Relaxed structures from a DFT study of Ni(acac)2 adsorbed on Ni/Si-terminated NiSi(111) precovered with 3.9 CH3 per nm²

They can include metastable forms and reference structures, such as a clean host or a free molecule. Learned potentials proposed many of the starting structures, and made any amorphous part.

A slab (C6H18Ni56Si64), relaxed in rev-vdW-DF2 with the first 68 atoms held:
144
Lattice="12.7812 0 0 -2.3901 12.0786 0 0 0 25" pbc="T T F"
Si 12.391 1.375 6
Si 5.402 4.395 6
Si 11.195 7.415 6
Si 4.207 10.434 6
Ni 7.761 0.351 6.214
Ni 0.773 3.371 6.214
Ni 6.566 6.391 6.214
Ni -0.422 9.41 6.214
Si 2.795 2.331 6.349
Si 8.588 5.351 6.349
Si 1.6 8.37 6.349
Si 7.393 11.39 6.349
Si 8.068 2.721 6.425
Si 1.08 5.741 6.425
Si 6.873 8.76 6.425
Si -0.115 11.78 6.425
Ni 10.09 1.681 6.56
Ni 3.102 4.701 6.56
Ni 8.895 7.721 6.56
Ni 1.907 10.74 6.56
Si 5.46 0.657 6.774
Si 11.253 3.677 6.774
Si 4.265 6.697 6.774
Si 10.058 9.716 6.774
Ni 4.741 2.824 7.511
Ni 10.534 5.844 7.511
Ni 3.546 8.863 7.511
Ni 9.339 11.883 7.511
Ni 1.213 1.257 7.78
Ni 7.007 4.277 7.78
Ni 0.018 7.296 7.78
Ni 5.811 10.316 7.78
Si 7.483 0.404 8.517
Si 0.494 3.424 8.517
Si 6.288 6.443 8.517
Si -0.701 9.463 8.517
Ni 8.646 2.4 8.731
Ni 1.658 5.42 8.731
Ni 7.451 8.439 8.731
Ni 0.463 11.459 8.731
Si 10.668 1.36 8.866
Si 3.16 1.75 8.942
Si 3.68 4.379 8.866
Si 8.953 4.77 8.942
Si 9.473 7.399 8.866
Si 1.965 7.789 8.942
Si 2.485 10.419 8.866
Si 7.758 10.809 8.942
Ni 5.182 0.71 9.077
Ni 10.975 3.73 9.077
Ni 3.987 6.749 9.077
Ni 9.78 9.769 9.077
Si 6.345 2.706 9.291
Si -0.643 5.725 9.291
Si 5.15 8.745 9.291
Si -1.838 11.765 9.291
Ni -0.167 1.853 10.028
Ni 5.627 4.873 10.028
Ni -1.362 7.892 10.028
Ni 4.432 10.912 10.028
Ni 9.087 0.286 10.296
Ni 2.099 3.305 10.296
Ni 7.892 6.325 10.296
Ni 0.903 9.345 10.296
Si 8.368 2.453 11.033
Si 1.38 5.472 11.033
Si 7.173 8.492 11.033
Si 0.185 11.512 11.033
Ni 2.539 7.49 11.248
Ni 8.333 10.5 11.23
Ni 3.723 1.44 11.252
Ni 9.514 4.471 11.277
Si 11.541 3.388 11.43
Si 4.566 6.415 11.419
Si 9.826 6.843 11.435
Si 10.355 9.435 11.447
Si 2.84 9.863 11.441
Si 5.741 0.366 11.457
Si 11.026 0.785 11.476
Ni 6.047 2.722 11.539
Si 4.038 3.801 11.467
Ni -2.129 11.79 11.538
Ni -0.93 5.756 11.572
Ni 4.87 8.782 11.569
Si 0.247 7.756 11.748
Si 6.051 10.776 11.747
Si 1.431 1.718 11.768
Si 7.213 4.74 11.768
Ni 0.708 3.92 12.598
Ni 6.498 6.947 12.606
Ni 7.637 0.878 12.713
Ni -0.544 9.937 12.721
Ni 9.921 2.338 12.85
Ni 2.947 5.362 12.821
Ni 8.763 8.397 12.836
Ni 1.758 11.404 12.859
Si 3.38 1.398 13.635
Ni 10.293 6.453 13.62
Si 2.172 7.402 13.629
Ni 3.317 9.467 13.617
Si 7.991 10.443 13.614
Ni 11.547 0.444 13.673
Ni 4.551 3.466 13.673
Si 9.137 4.403 13.654
Si 6.606 2.539 13.821
Si -1.56 11.608 13.828
Ni 1.053 1.729 13.945
Ni 6.832 4.742 13.946
Si -0.566 5.357 13.944
Ni -0.16 7.597 13.896
Si 5.256 8.401 13.948
Ni 5.646 10.638 13.894
Si 11.857 2.836 13.995
Si 4.858 5.859 13.982
Si 10.63 8.748 14.172
Si 3.642 11.762 14.179
Si 9.317 0.556 14.309
Si 2.337 3.663 14.316
Si 8.115 6.705 14.309
Si 1.13 9.621 14.307
C 5.787 0.165 16.026
C 10.349 9.241 16.009
H 4.738 0.425 16.229
C 9.207 0.906 16.174
C 2.127 4.049 16.163
C 7.799 6.983 16.164
H 9.329 9.617 16.17
C 0.97 9.831 16.191
H 6.412 1.016 16.324
H -1.731 10.015 16.343
H 8.644 1.837 16.351
H 1.066 4.182 16.423
H 2.677 4.969 16.416
H 7.607 8.046 16.372
H 0.519 10.803 16.445
H 6.925 6.401 16.494
H 10.225 1.036 16.569
H 10.498 8.345 16.632
H 0.355 9.031 16.626
H 1.97 9.777 16.644
H 3.675 11.378 16.647
H 8.72 0.086 16.721
H 8.673 6.657 16.747
H 2.532 3.221 16.764

A slab (C6H18Ni56Si64), relaxed in rev-vdW-DF2 with the first 68 atoms held:
144
Lattice="12.7812 0 0 -2.3901 12.0786 0 0 0 25" pbc="T T F"
Si 12.391 1.375 6
Si 5.402 4.395 6
Si 11.195 7.415 6
Si 4.207 10.434 6
Ni 7.761 0.351 6.214
Ni 0.773 3.371 6.214
Ni 6.566 6.391 6.214
Ni -0.422 9.41 6.214
Si 2.795 2.331 6.349
Si 8.588 5.351 6.349
Si 1.6 8.37 6.349
Si 7.393 11.39 6.349
Si 8.068 2.721 6.425
Si 1.08 5.741 6.425
Si 6.873 8.76 6.425
Si -0.115 11.78 6.425
Ni 10.09 1.681 6.56
Ni 3.102 4.701 6.56
Ni 8.895 7.721 6.56
Ni 1.907 10.74 6.56
Si 5.46 0.657 6.774
Si 11.253 3.677 6.774
Si 4.265 6.697 6.774
Si 10.058 9.716 6.774
Ni 4.741 2.824 7.511
Ni 10.534 5.844 7.511
Ni 3.546 8.863 7.511
Ni 9.339 11.883 7.511
Ni 1.213 1.257 7.78
Ni 7.007 4.277 7.78
Ni 0.018 7.296 7.78
Ni 5.811 10.316 7.78
Si 7.483 0.404 8.517
Si 0.494 3.424 8.517
Si 6.288 6.443 8.517
Si -0.701 9.463 8.517
Ni 8.646 2.4 8.731
Ni 1.658 5.42 8.731
Ni 7.451 8.439 8.731
Ni 0.463 11.459 8.731
Si 10.668 1.36 8.866
Si 3.16 1.75 8.942
Si 3.68 4.379 8.866
Si 8.953 4.77 8.942
Si 9.473 7.399 8.866
Si 1.965 7.789 8.942
Si 2.485 10.419 8.866
Si 7.758 10.809 8.942
Ni 5.182 0.71 9.077
Ni 10.975 3.73 9.077
Ni 3.987 6.749 9.077
Ni 9.78 9.769 9.077
Si 6.345 2.706 9.291
Si -0.643 5.725 9.291
Si 5.15 8.745 9.291
Si -1.838 11.765 9.291
Ni -0.167 1.853 10.028
Ni 5.627 4.873 10.028
Ni -1.362 7.892 10.028
Ni 4.432 10.912 10.028
Ni 9.087 0.286 10.296
Ni 2.099 3.305 10.296
Ni 7.892 6.325 10.296
Ni 0.903 9.345 10.296
Si 8.368 2.453 11.033
Si 1.38 5.472 11.033
Si 7.173 8.492 11.033
Si 0.185 11.512 11.033
Ni 2.539 7.49 11.248
Ni 8.333 10.5 11.23
Ni 3.723 1.44 11.252
Ni 9.514 4.471 11.277
Si 11.541 3.388 11.43
Si 4.566 6.415 11.419
Si 9.826 6.843 11.435
Si 10.355 9.435 11.447
Si 2.84 9.863 11.441
Si 5.741 0.366 11.457
Si 11.026 0.785 11.476
Ni 6.047 2.722 11.539
Si 4.038 3.801 11.467
Ni -2.129 11.79 11.538
Ni -0.931 5.756 11.571
Ni 4.87 8.782 11.569
Si 0.247 7.756 11.748
Si 6.051 10.776 11.747
Si 1.431 1.718 11.768
Si 7.213 4.74 11.768
Ni 0.708 3.92 12.598
Ni 6.498 6.947 12.606
Ni 7.637 0.878 12.714
Ni -0.544 9.937 12.721
Ni 9.921 2.339 12.85
Ni 2.947 5.362 12.822
Ni 8.763 8.397 12.836
Ni 1.758 11.404 12.859
Si 3.38 1.398 13.635
Ni 10.292 6.453 13.62
Si 2.171 7.402 13.629
Ni 3.317 9.467 13.617
Si 7.991 10.443 13.614
Ni 11.548 0.444 13.673
Ni 4.551 3.465 13.673
Si 9.137 4.404 13.654
Si 6.606 2.539 13.821
Si -1.561 11.608 13.828
Ni 1.053 1.73 13.945
Ni 6.832 4.742 13.946
Si -0.567 5.358 13.943
Ni -0.16 7.597 13.896
Si 5.257 8.401 13.948
Ni 5.646 10.638 13.894
Si 11.857 2.836 13.995
Si 4.858 5.859 13.982
Si 10.63 8.749 14.172
Si 3.642 11.762 14.179
Si 9.317 0.556 14.309
Si 2.337 3.663 14.316
Si 8.115 6.705 14.309
Si 1.13 9.62 14.307
C 5.787 0.165 16.026
C 10.348 9.242 16.009
H 4.739 0.427 16.229
C 9.207 0.907 16.174
C 2.128 4.048 16.163
C 7.798 6.984 16.164
H 9.332 9.629 16.167
C 0.972 9.83 16.191
H 6.415 1.014 16.324
H -1.724 10.009 16.346
H 8.645 1.838 16.351
H 1.074 4.246 16.409
H 2.731 4.93 16.431
H 7.618 8.049 16.373
H 0.521 10.802 16.446
H 6.918 6.411 16.491
H 10.226 1.036 16.569
H 10.487 8.344 16.631
H 0.356 9.03 16.626
H 1.972 9.776 16.643
H 3.672 11.377 16.647
H 8.719 0.087 16.721
H 8.668 6.647 16.747
H 2.47 3.192 16.764

A slab (C6H18Ni56Si64), relaxed in rev-vdW-DF2 with the first 68 atoms held:
144
Lattice="12.7812 0 0 -2.3901 12.0786 0 0 0 25" pbc="T T F"
Si 12.391 1.375 6
Si 5.402 4.395 6
Si 11.195 7.415 6
Si 4.207 10.434 6
Ni 7.761 0.351 6.214
Ni 0.773 3.371 6.214
Ni 6.566 6.391 6.214
Ni -0.422 9.41 6.214
Si 2.795 2.331 6.349
Si 8.588 5.351 6.349
Si 1.6 8.37 6.349
Si 7.393 11.39 6.349
Si 8.068 2.721 6.425
Si 1.08 5.741 6.425
Si 6.873 8.76 6.425
Si -0.115 11.78 6.425
Ni 10.09 1.681 6.56
Ni 3.102 4.701 6.56
Ni 8.895 7.721 6.56
Ni 1.907 10.74 6.56
Si 5.46 0.657 6.774
Si 11.253 3.677 6.774
Si 4.265 6.697 6.774
Si 10.058 9.716 6.774
Ni 4.741 2.824 7.511
Ni 10.534 5.844 7.511
Ni 3.546 8.863 7.511
Ni 9.339 11.883 7.511
Ni 1.213 1.257 7.78
Ni 7.007 4.277 7.78
Ni 0.018 7.296 7.78
Ni 5.811 10.316 7.78
Si 7.483 0.404 8.517
Si 0.494 3.424 8.517
Si 6.288 6.443 8.517
Si -0.701 9.463 8.517
Ni 8.646 2.4 8.731
Ni 1.658 5.42 8.731
Ni 7.451 8.439 8.731
Ni 0.463 11.459 8.731
Si 10.668 1.36 8.866
Si 3.16 1.75 8.942
Si 3.68 4.379 8.866
Si 8.953 4.77 8.942
Si 9.473 7.399 8.866
Si 1.965 7.789 8.942
Si 2.485 10.419 8.866
Si 7.758 10.809 8.942
Ni 5.182 0.71 9.077
Ni 10.975 3.73 9.077
Ni 3.987 6.749 9.077
Ni 9.78 9.769 9.077
Si 6.345 2.706 9.291
Si -0.643 5.725 9.291
Si 5.15 8.745 9.291
Si -1.838 11.765 9.291
Ni -0.167 1.853 10.028
Ni 5.627 4.873 10.028
Ni -1.362 7.892 10.028
Ni 4.432 10.912 10.028
Ni 9.087 0.286 10.296
Ni 2.099 3.305 10.296
Ni 7.892 6.325 10.296
Ni 0.903 9.345 10.296
Si 8.368 2.453 11.033
Si 1.38 5.472 11.033
Si 7.173 8.492 11.033
Si 0.185 11.512 11.033
Ni 3.727 1.447 11.245
Ni 2.532 7.486 11.245
Ni 9.521 4.465 11.254
Ni 8.326 10.504 11.254
Si 5.754 0.379 11.421
Si 11.023 0.797 11.448
Si 4.559 6.418 11.421
Si 9.828 6.836 11.448
Si 11.541 3.386 11.453
Si 4.036 3.813 11.466
Ni -0.94 5.747 11.537
Si 10.346 9.425 11.453
Si 2.841 9.852 11.466
Ni -2.135 11.786 11.537
Ni 6.06 2.74 11.572
Ni 4.865 8.78 11.573
Si 1.438 1.713 11.755
Si 7.229 4.739 11.76
Si 0.243 7.753 11.755
Si 6.034 10.778 11.76
Ni 7.701 0.886 12.599
Ni 6.506 6.926 12.6
Ni 0.643 3.929 12.708
Ni -0.552 9.969 12.708
Ni 2.94 5.381 12.834
Ni 1.745 11.42 12.834
Ni 9.95 2.338 12.854
Ni 8.756 8.378 12.854
Ni 11.52 0.414 13.634
Si 3.359 1.406 13.63
Si 9.161 4.381 13.63
Ni 10.325 6.454 13.634
Si 2.164 7.445 13.631
Si 7.966 10.42 13.63
Ni 4.523 3.461 13.661
Ni 3.327 9.5 13.661
Si -0.411 5.555 13.839
Si -1.607 11.593 13.839
Ni 1.044 1.707 13.916
Si 6.467 2.354 13.939
Ni 6.833 4.612 13.922
Ni -0.152 7.747 13.916
Si 5.271 8.393 13.939
Ni 5.637 10.651 13.922
Si 4.889 5.826 13.968
Si 3.694 11.865 13.967
Si 11.795 2.736 14.204
Si 10.6 8.776 14.204
Si 9.311 0.578 14.295
Si 2.322 3.667 14.323
Si 8.117 6.617 14.295
Si 1.127 9.706 14.323
C 11.52 3.205 16.045
C 10.327 9.242 16.047
C 8.983 0.84 16.151
H 10.591 3.772 16.2
C 2.239 4.069 16.179
C 7.787 6.882 16.15
H 9.398 9.808 16.205
C 1.045 10.11 16.179
H 8.916 1.915 16.377
H -0.425 3.798 16.436
H 1.584 4.936 16.358
H 7.713 7.957 16.375
H -1.618 9.837 16.436
H 0.386 10.974 16.358
H 8.04 0.359 16.451
H 3.252 4.32 16.53
H 6.848 6.396 16.452
H 2.057 10.365 16.528
H 11.467 2.267 16.62
H 10.278 8.304 16.622
H 9.801 0.402 16.741
H 8.608 6.45 16.742
H 1.87 3.214 16.763
H 0.681 9.252 16.764

A slab (C6H18Ni56Si64), relaxed in rev-vdW-DF2 with the first 68 atoms held:
144
Lattice="12.7812 0 0 -2.3901 12.0786 0 0 0 25" pbc="T T F"
Si 12.391 1.375 6
Si 5.402 4.395 6
Si 11.195 7.415 6
Si 4.207 10.434 6
Ni 7.761 0.351 6.214
Ni 0.773 3.371 6.214
Ni 6.566 6.391 6.214
Ni -0.422 9.41 6.214
Si 2.795 2.331 6.349
Si 8.588 5.351 6.349
Si 1.6 8.37 6.349
Si 7.393 11.39 6.349
Si 8.068 2.721 6.425
Si 1.08 5.741 6.425
Si 6.873 8.76 6.425
Si -0.115 11.78 6.425
Ni 10.09 1.681 6.56
Ni 3.102 4.701 6.56
Ni 8.895 7.721 6.56
Ni 1.907 10.74 6.56
Si 5.46 0.657 6.774
Si 11.253 3.677 6.774
Si 4.265 6.697 6.774
Si 10.058 9.716 6.774
Ni 4.741 2.824 7.511
Ni 10.534 5.844 7.511
Ni 3.546 8.863 7.511
Ni 9.339 11.883 7.511
Ni 1.213 1.257 7.78
Ni 7.007 4.277 7.78
Ni 0.018 7.296 7.78
Ni 5.811 10.316 7.78
Si 7.483 0.404 8.517
Si 0.494 3.424 8.517
Si 6.288 6.443 8.517
Si -0.701 9.463 8.517
Ni 8.646 2.4 8.731
Ni 1.658 5.42 8.731
Ni 7.451 8.439 8.731
Ni 0.463 11.459 8.731
Si 10.668 1.36 8.866
Si 3.16 1.75 8.942
Si 3.68 4.379 8.866
Si 8.953 4.77 8.942
Si 9.473 7.399 8.866
Si 1.965 7.789 8.942
Si 2.485 10.419 8.866
Si 7.758 10.809 8.942
Ni 5.182 0.71 9.077
Ni 10.975 3.73 9.077
Ni 3.987 6.749 9.077
Ni 9.78 9.769 9.077
Si 6.345 2.706 9.291
Si -0.643 5.725 9.291
Si 5.15 8.745 9.291
Si -1.838 11.765 9.291
Ni -0.167 1.853 10.028
Ni 5.627 4.873 10.028
Ni -1.362 7.892 10.028
Ni 4.432 10.912 10.028
Ni 9.087 0.286 10.296
Ni 2.099 3.305 10.296
Ni 7.892 6.325 10.296
Ni 0.903 9.345 10.296
Si 8.368 2.453 11.033
Si 1.38 5.472 11.033
Si 7.173 8.492 11.033
Si 0.185 11.512 11.033
Ni 9.52 4.466 11.245
Ni 8.325 10.506 11.245
Ni 3.728 1.445 11.254
Ni 2.533 7.484 11.254
Si 11.547 3.399 11.421
Si 4.035 3.817 11.448
Si 10.352 9.438 11.421
Si 2.84 9.856 11.449
Si 5.747 0.366 11.453
Si 11.024 0.793 11.466
Ni 6.049 2.727 11.537
Si 4.552 6.406 11.453
Si 9.829 6.832 11.466
Ni 4.853 8.767 11.538
Ni -0.928 5.76 11.573
Ni -2.123 11.8 11.573
Si 1.436 1.72 11.76
Si 7.231 4.733 11.755
Si 0.241 7.759 11.759
Si 6.036 10.772 11.755
Ni 0.713 3.906 12.6
Ni -0.482 9.946 12.6
Ni 7.631 0.909 12.708
Ni 6.436 6.949 12.708
Ni 9.928 2.361 12.834
Ni 8.733 8.4 12.834
Ni 2.962 5.358 12.854
Ni 1.767 11.397 12.854
Si 3.367 1.361 13.63
Ni 4.532 3.434 13.635
Si 9.152 4.425 13.631
Si 2.173 7.401 13.63
Ni 3.337 9.473 13.635
Si 7.958 10.465 13.631
Ni 11.511 0.441 13.661
Ni 10.315 6.481 13.661
Si 6.577 2.535 13.84
Si 5.382 8.573 13.84
Ni 1.039 1.593 13.922
Ni 6.837 4.727 13.916
Si -0.521 5.374 13.939
Ni -0.156 7.632 13.921
Ni 5.642 10.766 13.916
Si -1.716 11.414 13.939
Si 11.877 2.806 13.968
Si 10.681 8.845 13.967
Si 4.808 5.755 14.204
Si 3.613 11.795 14.204
Si 9.31 0.647 14.323
Si 2.323 3.598 14.295
Si 8.115 6.686 14.323
Si 1.128 9.637 14.295
C 5.731 0.185 16.045
C 4.534 6.223 16.046
H 4.814 0.771 16.2
C 9.229 1.05 16.179
C 1.995 3.86 16.151
H 3.61 6.799 16.202
C 8.033 7.089 16.179
C 0.8 9.897 16.151
H 6.579 0.758 16.439
H 8.558 1.904 16.361
H 1.929 4.935 16.379
H 5.376 6.807 16.438
H 7.367 7.948 16.359
H -0.147 9.425 16.45
H 0.744 10.971 16.382
H 10.239 1.32 16.524
H 1.052 3.38 16.452
H 9.043 7.353 16.526
H 4.472 5.285 16.619
H 3.267 11.326 16.618
H 2.813 3.421 16.741
H 1.613 9.448 16.741
H 8.88 0.187 16.765
H 7.676 6.229 16.765

A slab (C16H32Ni57O4Si64), relaxed in rev-vdW-DF2 with the first 68 atoms held:
173
Lattice="12.7812 0 0 -2.3901 12.0786 0 0 0 27.5" pbc="T T F"
Si 12.391 1.375 6
Si 5.402 4.395 6
Si 11.195 7.415 6
Si 4.207 10.434 6
Ni 7.761 0.351 6.214
Ni 0.773 3.371 6.214
Ni 6.566 6.391 6.214
Ni -0.422 9.41 6.214
Si 2.795 2.331 6.349
Si 8.588 5.351 6.349
Si 1.6 8.37 6.349
Si 7.393 11.39 6.349
Si 8.068 2.721 6.425
Si 1.08 5.741 6.425
Si 6.873 8.76 6.425
Si -0.115 11.78 6.425
Ni 10.09 1.681 6.56
Ni 3.102 4.701 6.56
Ni 8.895 7.721 6.56
Ni 1.907 10.74 6.56
Si 5.46 0.657 6.774
Si 11.253 3.677 6.774
Si 4.265 6.697 6.774
Si 10.058 9.716 6.774
Ni 4.741 2.824 7.511
Ni 10.534 5.844 7.511
Ni 3.546 8.863 7.511
Ni 9.339 11.883 7.511
Ni 1.213 1.257 7.78
Ni 7.007 4.277 7.78
Ni 0.018 7.296 7.78
Ni 5.811 10.316 7.78
Si 7.483 0.404 8.517
Si 0.494 3.424 8.517
Si 6.288 6.443 8.517
Si -0.701 9.463 8.517
Ni 8.646 2.4 8.731
Ni 1.658 5.42 8.731
Ni 7.451 8.439 8.731
Ni 0.463 11.459 8.731
Si 10.668 1.36 8.866
Si 3.16 1.75 8.942
Si 3.68 4.379 8.866
Si 8.953 4.77 8.942
Si 9.473 7.399 8.866
Si 1.965 7.789 8.942
Si 2.485 10.419 8.866
Si 7.758 10.809 8.942
Ni 5.182 0.71 9.077
Ni 10.975 3.73 9.077
Ni 3.987 6.749 9.077
Ni 9.78 9.769 9.077
Si 6.345 2.706 9.291
Si -0.643 5.725 9.291
Si 5.15 8.745 9.291
Si -1.838 11.765 9.291
Ni -0.167 1.853 10.028
Ni 5.627 4.873 10.028
Ni -1.362 7.892 10.028
Ni 4.432 10.912 10.028
Ni 9.087 0.286 10.296
Ni 2.099 3.305 10.296
Ni 7.892 6.325 10.296
Ni 0.903 9.345 10.296
Si 8.368 2.453 11.033
Si 1.38 5.472 11.033
Si 7.173 8.492 11.033
Si 0.185 11.512 11.033
Ni 8.354 10.502 11.206
Ni 3.711 1.446 11.255
Ni 9.519 4.472 11.27
Ni 2.563 7.505 11.254
Si 5.747 0.39 11.438
Si 11.035 0.789 11.409
Si 11.525 3.405 11.379
Si 4.617 6.45 11.408
Si 2.85 9.868 11.401
Si 4.044 3.815 11.455
Si 9.845 6.808 11.492
Si 10.346 9.406 11.461
Ni -2.13 11.765 11.516
Ni 6.05 2.745 11.556
Ni -0.909 5.743 11.553
Ni 4.909 8.807 11.629
Si 0.257 7.757 11.722
Si 7.221 4.754 11.767
Si 6.072 10.784 11.75
Si 1.428 1.714 11.861
Ni 7.631 0.874 12.723
Ni 0.626 3.922 12.663
Ni 6.533 6.96 12.655
Ni -0.548 9.968 12.692
Ni 9.909 2.291 12.819
Ni 2.968 5.427 12.759
Ni 1.764 11.412 12.833
Ni 8.772 8.347 12.88
Si 8.029 10.423 13.549
Ni 11.539 0.382 13.574
Si 3.432 1.418 13.636
Si 2.148 7.435 13.606
Ni 3.279 9.471 13.57
Ni 4.571 3.501 13.697
Si 9.21 4.364 13.653
Ni 10.457 6.372 13.701
Si 6.636 2.537 13.841
Si -1.548 11.64 13.786
Si 11.777 2.704 13.946
Ni 6.87 4.725 13.94
Ni -0.151 7.727 13.864
Ni 5.643 10.593 13.886
Si 4.895 5.87 13.987
Si -0.175 5.53 14.064
Si 5.12 8.296 14.106
Si 3.639 11.757 14.148
Ni 1.099 1.77 14.162
Si 2.385 3.779 14.162
Si 10.621 8.734 14.187
Si 9.321 0.534 14.295
Si 8.225 6.611 14.316
Si 1.121 9.675 14.292
O 11.742 2.923 15.733
O 0.439 5.043 15.689
C 5.731 9.132 15.758
H 5.78 10.261 15.765
C 1.632 4.238 15.897
C 5.705 0.124 16.001
C 10.328 9.27 16.013
C 0.097 2.171 16.135
H 6.712 8.784 16.096
H 4.625 0.092 16.195
C 9.151 0.838 16.164
C 1.327 2.802 16.21
C 7.987 6.662 16.209
H 9.315 9.67 16.165
C 0.944 9.824 16.187
H 6.057 1.131 16.266
H -1.731 10.028 16.341
H 11.904 0.262 16.361
H 9.702 1.745 16.448
H 8.1 0.968 16.45
H 6.929 6.529 16.482
H 4.954 8.905 16.508
H 0.422 10.749 16.48
H 8.56 5.818 16.614
H 2.794 5.926 16.554
H 10.464 8.369 16.631
H 0.383 8.96 16.574
H 1.941 9.82 16.649
H 2.131 2.259 16.715
Ni 11.647 4.593 16.702
H 8.368 7.583 16.672
H 3.812 11.471 16.66
H 7.17 12.063 16.729
C 12.547 0.946 16.931
C 2.512 4.927 16.923
H 3.434 4.351 17.089
H 0.684 0.414 17.216
O 10.148 3.955 17.536
O -0.941 6.129 17.686
H 12.01 1.252 17.846
H 1.976 5.041 17.88
H 7.556 3.889 18.222
C 9.57 4.514 18.54
C 11.115 6.432 18.704
H -1.239 8.533 18.719
C 8.324 3.813 19.009
H 8.53 2.742 19.154
C 10.012 5.692 19.154
C -1.244 7.687 19.421
H -0.213 7.567 19.789
H 7.932 4.246 19.936
H 9.456 6.067 20.012
H 10.877 7.919 20.265

A slab (C16H32Ni57O4Si64), relaxed in rev-vdW-DF2 with the first 68 atoms held:
173
Lattice="12.7812 0 0 -2.3901 12.0786 0 0 0 27.5" pbc="T T F"
Si 12.391 1.375 6
Si 5.402 4.395 6
Si 11.195 7.415 6
Si 4.207 10.434 6
Ni 7.761 0.351 6.214
Ni 0.773 3.371 6.214
Ni 6.566 6.391 6.214
Ni -0.422 9.41 6.214
Si 2.795 2.331 6.349
Si 8.588 5.351 6.349
Si 1.6 8.37 6.349
Si 7.393 11.39 6.349
Si 8.068 2.721 6.425
Si 1.08 5.741 6.425
Si 6.873 8.76 6.425
Si -0.115 11.78 6.425
Ni 10.09 1.681 6.56
Ni 3.102 4.701 6.56
Ni 8.895 7.721 6.56
Ni 1.907 10.74 6.56
Si 5.46 0.657 6.774
Si 11.253 3.677 6.774
Si 4.265 6.697 6.774
Si 10.058 9.716 6.774
Ni 4.741 2.824 7.511
Ni 10.534 5.844 7.511
Ni 3.546 8.863 7.511
Ni 9.339 11.883 7.511
Ni 1.213 1.257 7.78
Ni 7.007 4.277 7.78
Ni 0.018 7.296 7.78
Ni 5.811 10.316 7.78
Si 7.483 0.404 8.517
Si 0.494 3.424 8.517
Si 6.288 6.443 8.517
Si -0.701 9.463 8.517
Ni 8.646 2.4 8.731
Ni 1.658 5.42 8.731
Ni 7.451 8.439 8.731
Ni 0.463 11.459 8.731
Si 10.668 1.36 8.866
Si 3.16 1.75 8.942
Si 3.68 4.379 8.866
Si 8.953 4.77 8.942
Si 9.473 7.399 8.866
Si 1.965 7.789 8.942
Si 2.485 10.419 8.866
Si 7.758 10.809 8.942
Ni 5.182 0.71 9.077
Ni 10.975 3.73 9.077
Ni 3.987 6.749 9.077
Ni 9.78 9.769 9.077
Si 6.345 2.706 9.291
Si -0.643 5.725 9.291
Si 5.15 8.745 9.291
Si -1.838 11.765 9.291
Ni -0.167 1.853 10.028
Ni 5.627 4.873 10.028
Ni -1.362 7.892 10.028
Ni 4.432 10.912 10.028
Ni 9.087 0.286 10.296
Ni 2.099 3.305 10.296
Ni 7.892 6.325 10.296
Ni 0.903 9.345 10.296
Si 8.368 2.453 11.033
Si 1.38 5.472 11.033
Si 7.173 8.492 11.033
Si 0.185 11.512 11.033
Ni 8.354 10.502 11.206
Ni 3.711 1.446 11.255
Ni 9.519 4.472 11.27
Ni 2.563 7.505 11.253
Si 5.747 0.39 11.438
Si 11.035 0.789 11.41
Si 11.525 3.405 11.38
Si 4.618 6.451 11.408
Si 2.85 9.868 11.401
Si 4.045 3.815 11.454
Si 9.845 6.809 11.492
Si 10.346 9.407 11.461
Ni -2.13 11.766 11.516
Ni 6.05 2.745 11.556
Ni -0.909 5.743 11.553
Ni 4.909 8.807 11.629
Si 0.257 7.758 11.721
Si 7.221 4.755 11.767
Si 6.072 10.784 11.75
Si 1.428 1.715 11.861
Ni 7.631 0.875 12.723
Ni 0.627 3.923 12.662
Ni 6.533 6.961 12.656
Ni -0.548 9.969 12.692
Ni 9.91 2.292 12.819
Ni 2.969 5.428 12.759
Ni 1.764 11.413 12.834
Ni 8.772 8.348 12.88
Si 8.03 10.426 13.548
Ni 11.539 0.386 13.576
Si 3.432 1.419 13.636
Si 2.149 7.436 13.605
Ni 3.28 9.472 13.571
Ni 4.573 3.501 13.695
Si 9.21 4.366 13.652
Ni 10.459 6.373 13.702
Si 6.638 2.539 13.841
Si -1.549 11.642 13.787
Si 11.775 2.709 13.95
Ni 6.871 4.727 13.94
Ni -0.151 7.729 13.864
Ni 5.644 10.595 13.887
Si 4.895 5.871 13.986
Si -0.171 5.533 14.062
Si 5.121 8.297 14.106
Si 3.64 11.758 14.148
Ni 1.097 1.772 14.161
Si 2.388 3.777 14.16
Si 10.621 8.736 14.187
Si 9.321 0.537 14.296
Si 8.227 6.612 14.318
Si 1.121 9.676 14.292
O 11.742 2.933 15.738
O 0.448 5.047 15.684
C 5.734 9.133 15.757
H 5.784 10.263 15.765
C 1.638 4.238 15.895
C 5.706 0.126 16.001
C 10.327 9.272 16.012
C 0.096 2.178 16.138
H 6.716 8.785 16.094
H 4.626 0.09 16.196
C 9.149 0.847 16.165
C 1.328 2.804 16.21
C 7.989 6.66 16.21
H 9.315 9.675 16.163
C 0.945 9.824 16.188
H 6.054 1.134 16.264
H -1.729 10.027 16.342
H 11.899 0.27 16.362
H 8.098 0.982 16.448
H 9.703 1.754 16.446
H 2.805 5.923 16.55
H 6.93 6.527 16.483
H 4.958 8.905 16.508
H 0.422 10.748 16.482
H 8.56 5.813 16.614
H 10.46 8.369 16.628
H 0.385 8.959 16.574
H 1.943 9.82 16.649
H 2.131 2.258 16.714
Ni 11.661 4.608 16.706
H 8.371 7.579 16.676
H 3.817 11.476 16.66
H 7.164 12.073 16.733
C 12.543 0.952 16.933
C 2.521 4.926 16.919
H 3.441 4.346 17.086
H 0.679 0.419 17.218
O 10.168 3.982 17.559
O -0.907 6.149 17.678
H 12.006 1.259 17.848
H 1.986 5.042 17.877
H 7.586 3.929 18.286
C 9.607 4.55 18.569
C 11.162 6.462 18.703
H -1.333 8.586 18.725
C 8.366 3.856 19.061
H 8.57 2.786 19.212
C 10.062 5.729 19.17
C -1.191 7.727 19.399
H -0.117 7.673 19.631
H 7.989 4.298 19.99
H 9.52 6.11 20.034
H 11.023 7.898 20.321
